crystal, space group, case, theory, remark, result
Co4DyFe, "P-6m2, #187", "(0001) biaxial strain, ε = +1%", SevenNet-l3i5 (machine-learned potential), -, cell volume per atom 14.1 Å³ per atom
GaInSe2, -, sheet, GGA-PBEsol, doubtful, ionization energy 6.07 eV
antiperovskite CCo3Mg, -, -, SCAN, -, net spin moment 0.74 μB per atom
AuCu3-type Sn3Th, -, "(001) biaxial strain, ε = -2%", GGA-PBEsol, doubtful, energy difference ΔE with respect to the unstrained lattice 4.381 meV atom⁻¹
Hf2Ta3NbC6, Cm, -, optB88-vdW, -, DOS within ~0.4 eV of E_F 0.301 states/eV per atom
Hf2RuNiSi2, R-3m, -, PET-OMat-S (machine-learned potential), -, minimum optical phonon frequency ω_min at the Γ point (imaginary modes negative) 108.5 cm⁻¹
N5Ti4Zr, "I4/m, #87", "(001) biaxial strain, ε = +1%", GGA-PBEsol, -, DOS within ~0.2 eV of E_F 0.422 states/eV per atom; energy difference ΔE with respect to the unstrained lattice 3.981 meV atom⁻¹; mean in-plane stress σ_∥ (positive = tensile) 6.395 GPa
HfNbO8V2, "C2/m, #12", lattice fixed to that of HfNbIr2O8, GGA-PBE, doubtful, DOS within ~0.4 eV of E_F 0.494 states/eV per atom; spin polarization near E_F 99.12 %